## CoCuSn2 in P-6m2
HSE12s results
electronic density of states near the Fermi level (within about 0.2 eV): 0.439 states/eV per atom

## trigonal MgScNi in P31m, No. 157, Cu replacing Ni (9-fold site), 1 in 9
DFT-LDA results
remark: doubtful: it includes the strain energy of another functional's geometry
ΔE_sub: 0.39 eV

## tetragonal Fe4AlSi3 in P4/mmm, No. 123, neutral vacant Fe site, 32-atom cell, from the pure elements
MS1 results
remark: doubtful: it includes the strain energy of another functional's geometry
defect formation energy: 2.26 eV

## trigonal HfTa5N6 in P-3m1, No. 164, neutral vacant Hf site, 48-atom cell
HSE results
electronic density of states near the Fermi level (within about 0.4 eV): 0.230 states/eV per atom

## cubic yttrium hexaboride in Pm-3m, No. 221, Sc replacing Y, 1 in 4
MACE-MPA-0 (machine-learned potential) results
ΔE_sub: 0.99 eV

## monoclinic Sr2Pt2In (010) in C2/c, No. 15, 11.9 Å film
vdW-DF2 results
electron work function: 2.53 eV

## tetragonal Zr2NbBi (110) in P4/mmm, No. 123, 10.4 Å film
r²SCAN results
electron work function: 4.08 eV

## hexagonal TaCo6Al in P-6m2, No. 187, neutral H interstitial, 24-atom cell, from the pure elements
HSE results
remark: doubtful: it includes the strain energy of another functional's geometry
defect formation energy: 0.07 eV